First-principles data

m-ZrO$_{2}$ (010) slab in vacuum (P21/c, 6 cation layers), with 2 × (O added as a peroxide) on each face per 27 Å² cell
functional: HSE06 on r2SCAN+rVV10 geometries
remark: not checked against measurements; the k-mesh can miss a band edge
electron affinity (EA) based on the bulk conduction band edge, averaged over the top and bottom surfaces: 3.77 eV

antipolar Pbca Hf$_{0.5}$Zr$_{0.5}$O$_{2}$ (100) slab in vacuum (6 cation layers), indexed on a 10.0 × 5.2 × 5.1 Å cell, Hf and Zr in alternate planes, at -1.5% biaxial strain, bare
functional: one-shot HSE06 on r2SCAN+rVV10 orbitals and geometries
remark: not checked against measurements; the k-mesh can miss a band edge
bulk-based electron affinity of the surface with the higher vacuum level: 3.05 eV
bulk-referenced electron affinity (lower-vacuum-level side): 2.73 eV

a free-standing (001) film of 6 cation layers cut from tetragonal (P42/nmc) HfO2, indexed on a 3.6 × 3.6 × 5.2 Å cell, with 2 NH3 taken up on each face per 25 Å² cell
functional: HSE06 on r2SCAN+rVV10 geometries
remark: not checked against measurements; the lowest empty level may be a vacuum state; it may have no barrier to the lower form; sensitive to the arrangement of H; only metastable; the k-mesh can miss a band edge
electron affinity referenced to the mean vacuum level of the two surfaces: 0.64 eV
calculated energy band gap (counting any surface states): 4.35 eV